Calculated properties

We ran HISS on C substituting for O near the a-HfO2/a-InGaZn4O7 interface (d_int = 0.2 Å (in a-HfO2, from interface #1)) (remark: one site in one model; shallow levels aren't counted; includes a wider rearrangement of the stack; its depth differs with its charge) and found that its stable charge with the Fermi level at the VBM of amorphous InGaZn4O7 is 6 e and its stable charge with the Fermi level at the CBM of amorphous InGaZn4O7 is 4 e.